DFT results

r2SCAN+rVV10 gives the reaction O-[C6H11]* + MoCl5 → O-MoCl4* + [C6H11]Cl* at a full inhibitor layer of 3-hexyne (bound by hexyne + H* → C6H11*; 2.8 per nm²) on wurtzite CoO(0001) with 5.7 bridging OH per nm² (a model of native cobalt oxide) (1.40 nm² of surface per supercell) (remark: an unconfirmed saddle; other bonds change too) a reacting C–Cl bond distance at the saddle point of 1.83 angstrom, a reacting Mo–O bond distance at the saddle point of 1.77 angstrom, a reacting C–O bond distance at the saddle point of 2.00 angstrom and a reacting Mo–Cl bond distance at the saddle point of 2.64 angstrom.